DFT results

an Al5PdRh4(110) slab [P4/mmm] (4.2 Å thick film) was studied in PBEsol, where its vacuum work function equals 4.9 eV.